{"compound": "gas-phase reaction MoCl5(NHMe2) → MoCl5 + HNMe2", "method": "a collision-limit estimate on ωB97M(2)//PBE0-D3(BJ)", "remark": "not checked against measurements", "maximum possible log10 k∞ at 200 °C, k∞ in s⁻¹": 5.3, "maximum possible log10 k∞ at 300 °C, k∞ in s⁻¹": 7.7, "maximum possible log10 k∞ at 400 °C, k∞ in s⁻¹": 9.3}
{"compound": "the gas-phase reaction MoF5(NCO) → MoF5 + NCO", "method": "a collision-limit estimate on r²SCAN-D4//PBE0-D3(BJ)", "remark": "not checked against measurements", "maximum possible log10 k∞ at 200 °C, k∞ in s⁻¹": -10.8, "maximum possible log10 k∞ at 300 °C, k∞ in s⁻¹": -5.5, "maximum possible log10 k∞ at 400 °C, k∞ in s⁻¹": -1.8}
{"compound": "gas-phase reaction SnMe2(OH)2 → SnMe2(OH) + OH", "method": "a collision-limit estimate on ωB97M(2)//PBE0-D3(BJ)", "remark": "not checked against measurements", "maximum possible log10 k∞ at 200 °C, k∞ in s⁻¹": -26.4, "maximum possible log10 k∞ at 300 °C, k∞ in s⁻¹": -18.6, "maximum possible log10 k∞ at 400 °C, k∞ in s⁻¹": -13.2}
{"compound": "gas-phase reaction ScCl3(PH3) → ScCl3 + PH3", "method": "a collision-limit estimate on r²SCAN-D4//PBE0-D3(BJ)", "remark": "not checked against measurements", "maximum possible log10 k∞ at 200 °C, k∞ in s⁻¹": 7.2, "maximum possible log10 k∞ at 300 °C, k∞ in s⁻¹": 8.9, "maximum possible log10 k∞ at 400 °C, k∞ in s⁻¹": 10.1}
{"compound": "gas-phase reaction In(CH2tBu)Cl2 → InCl2 + CH2tBu", "method": "a collision-limit estimate on ωB97M-V//PBE0-D3(BJ)", "remark": "not checked against measurements", "maximum possible log10 k∞ at 200 °C, k∞ in s⁻¹": -8.9, "maximum possible log10 k∞ at 300 °C, k∞ in s⁻¹": -3.8, "maximum possible log10 k∞ at 400 °C, k∞ in s⁻¹": -0.2}
{"compound": "gas-phase reaction Ti(C5Me5)(NH2)3 → Ti(C5Me5)(NH2)2 + NH2", "method": "a collision-limit estimate on ωB97M(2)//PBE0-D3(BJ)", "remark": "not checked against measurements", "maximum possible log10 k∞ at 200 °C, k∞ in s⁻¹": -18.0, "maximum possible log10 k∞ at 300 °C, k∞ in s⁻¹": -11.7, "maximum possible log10 k∞ at 400 °C, k∞ in s⁻¹": -7.2}
{"compound": "gas-phase reaction HfH(NMe2)3 → Hf(NMe2)3 + H", "method": "a collision-limit estimate on CCSD(T)//PBE0-D3(BJ)", "remark": "not checked against measurements", "maximum possible log10 k∞ at 200 °C, k∞ in s⁻¹": -21.6, "maximum possible log10 k∞ at 300 °C, k∞ in s⁻¹": -14.9, "maximum possible log10 k∞ at 400 °C, k∞ in s⁻¹": -10.2}
{"compound": "gas-phase reaction ZnBr2 → ZnBr + Br", "method": "a collision-limit estimate on CCSD(T)//PBE0-D3(BJ)", "remark": "not checked against measurements", "maximum possible log10 k∞ at 200 °C, k∞ in s⁻¹": -25.1, "maximum possible log10 k∞ at 300 °C, k∞ in s⁻¹": -17.8, "maximum possible log10 k∞ at 400 °C, k∞ in s⁻¹": -12.6}
{"compound": "gas-phase reaction MgCp(iPr) → MgCp + iPr", "method": "a collision-limit estimate on ωB97M-V//PBE0-D3(BJ)", "remark": "not checked against measurements", "maximum possible log10 k∞ at 200 °C, k∞ in s⁻¹": -6.9, "maximum possible log10 k∞ at 300 °C, k∞ in s⁻¹": -2.5, "maximum possible log10 k∞ at 400 °C, k∞ in s⁻¹": 0.6}
{"compound": "the gas-phase reaction MgCp2(NH3) → MgCp2 + NH3", "method": "a collision-limit estimate on CCSD(T)//PBE0-D3(BJ)", "remark": "not checked against measurements", "maximum possible log10 k∞ at 200 °C, k∞ in s⁻¹": 12.1, "maximum possible log10 k∞ at 300 °C, k∞ in s⁻¹": 12.8}
{"compound": "gas-phase reaction Sr(iPr-amd)2 → Sr(iPr-amd) + iPr-amd", "system": "iPr-amd: N,N'-diisopropylacetamidinato", "method": "a collision-limit estimate on PBE0-D3(BJ)", "remark": "not checked against measurements", "maximum possible log10 k∞ at 200 °C, k∞ in s⁻¹": -21.9, "maximum possible log10 k∞ at 300 °C, k∞ in s⁻¹": -14.4, "maximum possible log10 k∞ at 400 °C, k∞ in s⁻¹": -9.2}
{"compound": "gas-phase reaction RuI2 → RuI + I", "method": "a collision-limit estimate on ωB97M-V//PBE0-D3(BJ)", "remark": "not checked against measurements; unsure, as CCSD(T) disagrees; spin-orbit coupling is treated only roughly", "maximum possible log10 k∞ at 200 °C, k∞ in s⁻¹": -9.8, "maximum possible log10 k∞ at 300 °C, k∞ in s⁻¹": -5.2, "maximum possible log10 k∞ at 400 °C, k∞ in s⁻¹": -2.0}
{"compound": "gas-phase reaction ZnHPh → ZnH + Ph", "method": "a collision-limit estimate on CCSD(T)//PBE0-D3(BJ)", "remark": "not checked against measurements", "maximum possible log10 k∞ at 200 °C, k∞ in s⁻¹": -22.1, "maximum possible log10 k∞ at 300 °C, k∞ in s⁻¹": -15.1, "maximum possible log10 k∞ at 400 °C, k∞ in s⁻¹": -10.3}
{"compound": "gas-phase reaction ZrF3Cl → ZrF3 + Cl", "method": "a collision-limit estimate on CCSD(T)//PBE0-D3(BJ)", "remark": "not checked against measurements", "maximum possible log10 k∞ at 200 °C, k∞ in s⁻¹": -37.3, "maximum possible log10 k∞ at 300 °C, k∞ in s⁻¹": -28.0, "maximum possible log10 k∞ at 400 °C, k∞ in s⁻¹": -21.4}
{"compound": "the gas-phase reaction HfPh(NMe2)3 → Hf(NMe2)3 + Ph", "method": "a collision-limit estimate on ωB97M(2)//PBE0-D3(BJ)", "remark": "not checked against measurements", "maximum possible log10 k∞ at 200 °C, k∞ in s⁻¹": -24.0, "maximum possible log10 k∞ at 300 °C, k∞ in s⁻¹": -16.4, "maximum possible log10 k∞ at 400 °C, k∞ in s⁻¹": -11.1}
{"compound": "gas-phase reaction [AlCl2(NEtMe)]2 → 2 AlCl2(NEtMe)", "method": "a collision-limit estimate on ωB97M(2)//PBE0-D3(BJ)", "remark": "not checked against measurements", "maximum possible log10 k∞ at 200 °C, k∞ in s⁻¹": -9.1, "maximum possible log10 k∞ at 300 °C, k∞ in s⁻¹": -3.8, "maximum possible log10 k∞ at 400 °C, k∞ in s⁻¹": -0.1}
{"compound": "gas-phase reaction Ti(OMe)4(NMe3) → Ti(OMe)4 + NMe3", "method": "a collision-limit estimate on PBE0-D3(BJ)", "remark": "not checked against measurements; at the collision or kT/h limit", "maximum possible log10 k∞ at 200 °C, k∞ in s⁻¹": 13.0, "maximum possible log10 k∞ at 300 °C, k∞ in s⁻¹": 13.1}
{"compound": "gas-phase reaction Mo(OiPr)6 → Mo(OiPr)5 + OiPr", "method": "a collision-limit estimate on ωB97M-V//PBE0-D3(BJ)", "remark": "not checked against measurements", "maximum possible log10 k∞ at 200 °C, k∞ in s⁻¹": -1.3, "maximum possible log10 k∞ at 300 °C, k∞ in s⁻¹": 2.7, "maximum possible log10 k∞ at 400 °C, k∞ in s⁻¹": 5.4}
{"compound": "gas-phase reaction CuCp(NCMe) → CuCp + MeCN", "system": "NCMe: acetonitrile", "method": "a collision-limit estimate on PBE0-D3(BJ)", "remark": "not checked against measurements", "maximum possible log10 k∞ at 200 °C, k∞ in s⁻¹": 0.7, "maximum possible log10 k∞ at 300 °C, k∞ in s⁻¹": 3.7, "maximum possible log10 k∞ at 400 °C, k∞ in s⁻¹": 5.8}
{"compound": "gas-phase reaction GaMeCl2 → GaCl2 + Me", "method": "a collision-limit estimate on r²SCAN-D4//PBE0-D3(BJ)", "remark": "not checked against measurements", "maximum possible log10 k∞ at 200 °C, k∞ in s⁻¹": -14.4, "maximum possible log10 k∞ at 300 °C, k∞ in s⁻¹": -8.7, "maximum possible log10 k∞ at 400 °C, k∞ in s⁻¹": -4.8}
{"compound": "gas-phase reaction [Zr(OH)4]2 → 2 Zr(OH)4", "method": "a collision-limit estimate on PBE0-D3(BJ)", "remark": "not checked against measurements", "maximum possible log10 k∞ at 200 °C, k∞ in s⁻¹": 7.8, "maximum possible log10 k∞ at 300 °C, k∞ in s⁻¹": 10.2, "maximum possible log10 k∞ at 400 °C, k∞ in s⁻¹": 11.9}
{"compound": "gas-phase reaction InCpMe2 → InMe2 + Cp", "method": "a collision-limit estimate on CCSD(T)//PBE0-D3(BJ)", "remark": "not checked against measurements", "maximum possible log10 k∞ at 200 °C, k∞ in s⁻¹": -8.8, "maximum possible log10 k∞ at 300 °C, k∞ in s⁻¹": -3.8, "maximum possible log10 k∞ at 400 °C, k∞ in s⁻¹": -0.3}
{"compound": "gas-phase reaction Hf(CH2Ph)(NMe2)3 → Hf(NMe2)3 + CH2Ph", "method": "a collision-limit estimate on CCSD(T)//PBE0-D3(BJ)", "remark": "not checked against measurements", "maximum possible log10 k∞ at 200 °C, k∞ in s⁻¹": -13.4, "maximum possible log10 k∞ at 300 °C, k∞ in s⁻¹": -7.5, "maximum possible log10 k∞ at 400 °C, k∞ in s⁻¹": -3.4}
{"compound": "the gas-phase reaction BCl3(NH3) → BCl3 + NH3", "method": "a collision-limit estimate on CCSD(T)//PBE0-D3(BJ)", "remark": "not checked against measurements", "maximum possible log10 k∞ at 200 °C, k∞ in s⁻¹": 6.9, "maximum possible log10 k∞ at 300 °C, k∞ in s⁻¹": 8.8, "maximum possible log10 k∞ at 400 °C, k∞ in s⁻¹": 10.1}
{"compound": "the gas-phase reaction VF → V + F", "method": "a collision-limit estimate on ωB97M(2)//PBE0-D3(BJ)", "remark": "not checked against measurements; a ground state's spin is unsure", "maximum possible log10 k∞ at 200 °C, k∞ in s⁻¹": -44.4, "maximum possible log10 k∞ at 300 °C, k∞ in s⁻¹": -34.0, "maximum possible log10 k∞ at 400 °C, k∞ in s⁻¹": -26.6}
{"compound": "the gas-phase reaction As(NHtBu)3 → As(NHtBu)2 + NHtBu", "method": "a collision-limit estimate on PBE0-D3(BJ)", "remark": "not checked against measurements", "maximum possible log10 k∞ at 200 °C, k∞ in s⁻¹": -7.0, "maximum possible log10 k∞ at 300 °C, k∞ in s⁻¹": -2.0, "maximum possible log10 k∞ at 400 °C, k∞ in s⁻¹": 1.6}
{"compound": "gas-phase reaction SeEtCl → SeCl + Et", "method": "a collision-limit estimate on PBE0-D3(BJ)", "remark": "not checked against measurements", "maximum possible log10 k∞ at 200 °C, k∞ in s⁻¹": -9.2, "maximum possible log10 k∞ at 300 °C, k∞ in s⁻¹": -4.3, "maximum possible log10 k∞ at 400 °C, k∞ in s⁻¹": -1.0}
{"compound": "gas-phase reaction InHI2 → InHI + I", "method": "a collision-limit estimate on PBE0-D3(BJ)", "remark": "not checked against measurements", "maximum possible log10 k∞ at 200 °C, k∞ in s⁻¹": -13.0, "maximum possible log10 k∞ at 300 °C, k∞ in s⁻¹": -7.8, "maximum possible log10 k∞ at 400 °C, k∞ in s⁻¹": -4.2}
{"compound": "gas-phase reaction Ti(NMe2)3(OSiH3) → Ti(NMe2)2(OSiH3) + NMe2", "method": "a collision-limit estimate on PBE0-D3(BJ)", "remark": "not checked against measurements", "maximum possible log10 k∞ at 200 °C, k∞ in s⁻¹": -13.9, "maximum possible log10 k∞ at 300 °C, k∞ in s⁻¹": -7.9, "maximum possible log10 k∞ at 400 °C, k∞ in s⁻¹": -3.7}
{"compound": "the gas-phase reaction [WI5]2 → 2 WI5", "method": "a collision-limit estimate on ωB97M(2)//PBE0-D3(BJ)", "remark": "not checked against measurements; a ground state's spin is unsure; at the collision or kT/h limit", "maximum possible log10 k∞ at 200 °C, k∞ in s⁻¹": 13.0}
{"compound": "the gas-phase reaction GeCl4(PMe3) → GeCl4 + PMe3", "method": "a collision-limit estimate on r²SCAN-D4//PBE0-D3(BJ)", "remark": "not checked against measurements; at the collision or kT/h limit", "maximum possible log10 k∞ at 200 °C, k∞ in s⁻¹": 13.0}
{"compound": "the gas-phase reaction TaF5(OH2) → TaF5 + H2O", "method": "a collision-limit estimate on PBE0-D3(BJ)", "remark": "not checked against measurements", "maximum possible log10 k∞ at 200 °C, k∞ in s⁻¹": 7.8, "maximum possible log10 k∞ at 300 °C, k∞ in s⁻¹": 9.2, "maximum possible log10 k∞ at 400 °C, k∞ in s⁻¹": 10.3}